Calculations on tetraisopropoxohafnium adsorbed on a full inhibitor layer of bis(dimethylamino)dimethylsilane (bound by SiMe2(NMe2)2 + H* → SiC4H12N* + C2H7N; 2.1 per nm²) on a-SiO2 with an OH site density of 4.1 sites/nm² (slab cell with a surface area of 1.45 nm²) with rev-vdW-DF2//r²SCAN+rVV10 (remark: not checked against measurements; one patch of a glass that a learned potential made; the slab has a lower form) yield an energy of molecular adsorption, with negative values meaning bound of -0.91 eV.